Calculated properties

## monoclinic ZnMoO4
HSE06 results
computed minimum direct energy gap: 3.78 eV
computed energy gap including spin-orbit interaction: 3.75 eV
calculated density: 5.67 g/cm3
energy relative to competing phases: 45 meV per atom
lab value: band gap 3.22 eV (wolframite); ZnMoO4 (P-1): density 4.34 g/cm³

## pyrochlore Y2Ge2O7 (Fd-3m, cubic)
r2SCAN results
formation energy per atom: -2.85 eV atom⁻¹

## Ti2NiB2 (Cmmm, orthorhombic)
PBEsol, quasi-harmonic to first order results
PBEsol coefficient of linear thermal expansion (CLTE) at 300 K, averaged over the three axes: 6.9 10⁻⁶/K
DFT-PBEsol average linear TEC in the range 300–1000 K: 8.4 10⁻⁶/K
average Grüneisen parameter at 300 K (PBEsol): 1.46
PBEsol temperature derivative of pressure at constant volume at 300 K: 4.41 MPa/K

## FeV3O8 (Amm2, orthorhombic)
HSE06, on the structure from r2SCAN+U results
ε_∞: 6.39